{"formula": "K2InBiCl6", "sg": "R3", "xc": "DFT-PBEsol", "CBM effective mass [mₑ]": 0.76}
{"formula": "CFN", "sg": "Imm2", "case": "at 1 GPa", "xc": "HSE06+D3", "CBM effective mass [mₑ]": 0.77}
{"formula": "MgAt2", "sg": "I-42d", "xc": "DFT-r2SCAN", "CBM effective mass [mₑ]": 0.24}
{"formula": "Na2SrBe2F8", "sg": "R-3m", "case": "+2.4% shear strain between [11-20] and [1-100]", "xc": "DFT-HSE06", "CBM effective mass [mₑ]": 0.56}
{"formula": "double perovskite NaLa2TaO6", "case": "+3% shear strain between [010] and [001]", "xc": "DFT-r2SCAN", "remark": "doubtful", "CBM effective mass [mₑ]": 2.49}
{"formula": "YCuP2S6", "sg": "P-31c", "xc": "r²SCAN+D3(BJ)", "CBM effective mass [mₑ]": 0.82}
{"formula": "ZrGeO4", "sg": "P4/nbm", "xc": "DFT-HSE06", "CBM effective mass [mₑ]": 1.12}
{"formula": "K2PuCl6", "sg": "P-3m1", "xc": "DFT-HSE06", "remark": "doubtful", "CBM effective mass [mₑ]": 3.26}
{"formula": "Bi4As2S3", "sg": "P-3m1", "xc": "rVV10", "CBM effective mass [mₑ]": 0.09}
{"formula": "GaAl3P2Sb2", "sg": "Amm2", "case": "-3% uniaxial strain along [001], other dimensions held", "xc": "r²SCAN+D3(BJ)", "CBM effective mass [mₑ]": 0.23}
{"formula": "Zr3TiS8", "sg": "P-43m", "xc": "HSE12", "CBM effective mass [mₑ]": 0.89}
{"formula": "Cs2CoSeSF", "sg": "Cm", "case": "+2% uniaxial strain along [11-20], other dimensions held", "xc": "DFT-PBEsol", "remark": "doubtful", "CBM effective mass [mₑ]": 0.82}
{"formula": "C10H6Te2", "sg": "P-1", "case": "at 0.5 GPa", "xc": "rVV10", "CBM effective mass [mₑ]": 1.44}
{"formula": "LaScO3", "sg": "R-3c", "case": "on the lattice of LaAlO3", "xc": "DFT-PBEsol", "CBM effective mass [mₑ]": 0.87}
{"formula": "Cs2YbBrCl3", "sg": "Cmmm", "xc": "mTASK", "CBM effective mass [mₑ]": 0.66}
{"formula": "Li2AgF3", "sg": "P-3m1", "case": "at 6 GPa", "xc": "EV93", "CBM effective mass [mₑ]": 1.22}
{"formula": "C3H6N10O3", "sg": "P1", "case": "at 6 GPa", "xc": "optB88-vdW", "remark": "doubtful", "CBM effective mass [mₑ]": 4.67}
{"formula": "C4H5BrClN3", "sg": "P-1", "xc": "DFT (LDA)", "CBM effective mass [mₑ]": 3.78}
{"formula": "CaPdO3", "sg": "P6_3mc", "xc": "MGGAC", "remark": "doubtful", "CBM effective mass [mₑ]": 3.26}
{"formula": "TaSbO5", "sg": "Pmc2_1", "xc": "WC", "CBM effective mass [mₑ]": 0.51}
{"formula": "C16H12Te2", "sg": "P2_1/c", "xc": "HSE06+D3", "remark": "doubtful", "CBM effective mass [mₑ]": 7.62}
{"formula": "LiScHf2O6", "sg": "R3", "case": "on the lattice of LiScPb2O6", "xc": "vdW-DF", "CBM effective mass [mₑ]": 2.31}
{"formula": "β-Al2TiO5", "sg": "Cmcm", "case": "+2% uniaxial strain along [001], other dimensions held", "xc": "DFT-PBEsol", "CBM effective mass [mₑ]": 2.33}
{"formula": "monoclinic AlNbO4", "sg": "C2/m", "xc": "DFT-r2SCAN", "remark": "doubtful", "CBM effective mass [mₑ]": 1.36}